According to AM05, Ag1 La1 Sb2 (P4/nmm) has a ΔE<sub>f</sub> of -0.77 eV/atom.